PBE0-D3(BJ)/SMD//B3LYP-D4 gives HF-mediated Zr–O bond scission in the ZrO2 model cluster Zr(OH)3-OZr(OH)3 in water (3 further explicit waters, etchant at 1 mol/L, an alternative to the lowest path found, a path on which the metal first binds the new group) (remark: this method missed its lab check; the metal has fewer neighbors than in many solids, so may react far more easily than its film; the metal may hold too few waters; ωB97M-V's barriers on metals are below measured ones; forms with a further bridge, which can be much lower, were left out) a maximum Gibbs energy rise from the reactants or any minimum to a later transition state at 25 °C of 45.0 kJ/mol.
PBE0-D3(BJ)/SMD//B3LYP-D4 gives the aqueous reaction of HCl with the Al-silicate model cluster [Al(OH)3-OSi(OH)3]⁻ to break the Al-O bond (3 further explicit waters, etchant at 1 mol/L, its parts already together, a path on which the metal first binds the new group) (remark: this method missed its lab check; the metal has fewer neighbors than in many solids, so may react far more easily than its film; the metal may hold too few waters; ωB97M-V's barriers on metals are below measured ones; forms with a further bridge, which can be much lower, were left out) a maximum Gibbs energy rise from the reactants or any minimum to a later transition state at 25 °C of 54.4 kJ/mol and a log₁₀(k_TST/s⁻¹) per bond (25 °C, [preassociated etchant] = 1 M) of 3.3.
r2SCAN-D4/SMD//B3LYP-D4 predicts that the splitting of the Ge–H bond in GeH(GeH3)(OH)–H (a cluster mimicking Ge) on reaction with HF under aqueous conditions (3 further explicit waters, etchant at 1 mol/L, direct path with no adduct) (remark: this method missed its lab check; ωB97M-V's barriers for Ge and SiGe are far above those from measured etch rates) has a maximum Gibbs energy rise from the reactants or any minimum to a later transition state at 25 °C of 103.3 kJ/mol and a per-bond log10 TST rate (rate in s⁻¹) for 1 M etchant at T = 25 °C of -5.3.
LC-ωPBE-D3(BJ)/SMD//B3LYP-D4 predicts that Ge–Si bond cleavage in GeH(OH)2-SiH3 (a cluster model of SiGe) by OH⁻ in aqueous solution (3 further explicit waters, etchant at 1 mol/L, associative path) (remark: this method missed its lab check; ωB97M-V's barriers for Ge and SiGe are far above those from measured etch rates) has a maximum Gibbs energy rise from the reactants or any minimum to a later transition state at 25 °C of 97.9 kJ/mol and a per-bond log10 TST rate (rate in s⁻¹) for 1 M etchant at T = 25 °C of -4.4.
ωB97M-V/C-PCM//B3LYP-D4 gives the aqueous cleavage of the Si-O bond of Si(OH)2-O in the ring Si(OH)2O(Si(OH)2O)2 (a cluster model of strained SiO2) by acid hydrolysis with H3O⁺ (3 further explicit waters, etchant at 1 mol/L, associative path) (remark: this method missed its lab check; probably too high, as the hydronium must stay beside the bond) a maximum Gibbs energy rise from the reactants or any minimum to a later transition state at 25 °C of 84.6 kJ/mol and a per-bond log10 TST rate (rate in s⁻¹) for 1 M etchant at T = 25 °C of -2.0.
ωB97M-V/SMD//B3LYP-D4 predicts that the aqueous cleavage of the B-O bond of B(OH)2-OSi(OH)3 (a cluster model of borosilicate glass) by HF with acetic acid (3 further explicit waters, etchant at 1 mol/L, its parts already together, associative path) (remark: this method missed its lab check) has a maximum Gibbs energy rise from the reactants or any minimum to a later transition state at 25 °C of 40.4 kJ/mol and a log₁₀(k_TST/s⁻¹) per bond (25 °C, [preassociated etchant] = 1 M) of 5.7.
r2SCAN-D4/SMD//B3LYP-D4 gives the H2SO4-facilitated splitting of the Si–N linkage of Si(NHSiH3)2(OH)-NHSiH3 (a molecular model of silicon nitride) by water in aqueous media (3 further explicit waters, etchant at 1 mol/L, its parts already together, an alternative to the lowest path found, associative path) (remark: this method missed its lab check; ωB97M-V's Si-N barriers are far below those from measured etch rates) a maximum Gibbs energy rise from the reactants or any minimum to a later transition state at 25 °C of 37.1 kJ/mol.
ωB97M-V/SMD//B3LYP-D4 predicts that the aqueous cleavage of the Si-N bond of Si(NH2)3-NH2 (a cluster model of silicon nitride) by HO2⁻ (keeping its O-O bond) (3 further explicit waters, etchant at 1 mol/L, associative path) (remark: this method missed its lab check; ωB97M-V's Si-N barriers are far below those from measured etch rates) has a maximum Gibbs energy rise from the reactants or any minimum to a later transition state at 25 °C of 49.6 kJ/mol, a per-bond log10 TST rate (rate in s⁻¹) for 1 M etchant at T = 25 °C of 4.1 and a log10 k_Eyring (second order, per bond, k in L mol⁻¹ s⁻¹, dilute limit, 25 °C) of 4.1.
ωB97M-V/C-PCM//B3LYP-D4 gives the aqueous cleavage of the B-O bond of B(OH)2-OPO(OH)2 (a cluster model of borophosphosilicate glass) by HF2⁻ (3 further explicit waters, etchant at 1 mol/L, associative path) (remark: this method missed its lab check) a maximum Gibbs energy rise from the reactants or any minimum to a later transition state at 25 °C of 35.7 kJ/mol and a per-bond log10 TST rate (rate in s⁻¹) for 1 M etchant at T = 25 °C of 6.5.
ωB97M-V/SMD//B3LYP-D4 predicts that the aqueous reaction between the OH⁻ anion and Si(OH)F2-F that breaks the Si–F bond (3 further explicit waters, etchant at 1 mol/L, associative path) (remark: this method missed its lab check) has a maximum Gibbs energy rise from the reactants or any minimum to a later transition state at 25 °C of 50.0 kJ/mol and a per-bond log10 TST rate (rate in s⁻¹) for 1 M etchant at T = 25 °C of 4.0.
ωB97M-V/C-PCM//B3LYP-D4 predicts that neutral aqueous hydrolysis of the Si–N linkage in a Si(OSiH3)2(OH)-NHSiH3 cluster representing silicon oxynitride (3 further explicit waters, in pure water, associative path) (remark: this method missed its lab check; ωB97M-V's Si-N barriers are far below those from measured etch rates) has a maximum Gibbs energy rise from the reactants or any minimum to a later transition state at 25 °C of 92.1 kJ/mol and a log10 of the pseudo-first-order Eyring rate constant per bond in s⁻¹ at 25 °C in pure water of -3.3.
r2SCAN-D4/SMD//B3LYP-D4 gives Si–O bond cleavage in SiH(OSiH3)2–OSiH3 (HSQ cluster model) by H3PO4 in aqueous solution (3 further explicit waters, etchant at 1 mol/L, associative path) (remark: this method missed its lab check) a maximum Gibbs energy rise from the reactants or any minimum to a later transition state at 25 °C of 70.5 kJ/mol and a per-bond log10 TST rate (rate in s⁻¹) for 1 M etchant at T = 25 °C of 0.4.